First-principles data

- reaction (CH3)2NNH2* → N(CH3)2* + NH2* on Ir(111) precovered with 3.1 acac per nm², 1.61 nm² cell, acac: acetylacetonate: optB88-vdW//rev-vdW-DF2 (remark: the same calculation in rev-vdW-DF2 missed its lab check on clean surfaces' barriers; the layer has a lower arrangement that the search missed; the layer rearranges into a higher form than its reference, and a lower one may exist; the search may have missed a lower arrangement of the layer; it binds differently on the clean surface; the clean surface's cell may differ in width) ΔE_TS relative to the clean surface (gas-phase reference for both) 1.52 eV